Ir4Sb3SnSr2 in P-4m2 was studied in DFT-r2SCAN, where its calculated band gap including spin-orbit coupling equals 0.00 eV.
Within DFT-r2SCAN, AlHfPt2Sr in I-4m2 is found to have a calculated band gap including spin-orbit coupling of 0.00 eV.
AlMg2Sn in I4/mmm was studied in DFT-r2SCAN, where its calculated band gap including spin-orbit coupling equals 0.00 eV.
HfPt6Ag in P4/mmm was studied in DFT-r2SCAN, where its calculated band gap including spin-orbit coupling equals 0.00 eV.
Within r2SCAN+rVV10, In6Te7 in P21/m is found to have a calculated band gap including spin-orbit coupling of 0.00 eV.
Within DFT-r2SCAN, SrAcZn2 in Fm-3m is found to have a calculated band gap including spin-orbit coupling of 0.00 eV.
CsPdTe in C2/m was studied in DFT-HSE06, where its calculated band gap including spin-orbit coupling equals 0.00 eV.
CuRhTe4 in P2/m was studied in DFT-HSE06, where its calculated band gap including spin-orbit coupling equals 0.00 eV.
CrSe6Sn2Tl3 in C2/m was studied in r2SCAN+rVV10, where its calculated band gap including spin-orbit coupling equals 0.00 eV.
Within DFT-r2SCAN, B6HfV2 in P6/mmm is found to have a calculated band gap including spin-orbit coupling of 0.00 eV.
MnNpS6Sr2 in P21/c was studied in DFT-r2SCAN, where its calculated band gap including spin-orbit coupling equals 0.00 eV.
Within DFT-r2SCAN, Au4InZr in Cmmm is found to have a calculated band gap including spin-orbit coupling of 0.00 eV.
MoTe2 (molybdenum ditelluride) in P21/m was studied in DFT-HSE06, where its calculated band gap including spin-orbit coupling equals 0.00 eV. In the lab, MoTe2 (1T', P21/m) shows an optical gap of 0.06 eV (monolayer, mechanically exfoliated, approximate, FTIR absorption).
P2Pd7Sn2Sr in C2/m was studied in DFT-HSE06, where its calculated band gap including spin-orbit coupling equals 0.00 eV.
Within DFT-HSE06, Sb2SiZr in Pm is found to have a calculated band gap including spin-orbit coupling of 0.00 eV.
Within DFT-r2SCAN, Pd5Pt2Cu in I4/mmm is found to have a calculated band gap including spin-orbit coupling of 0.00 eV.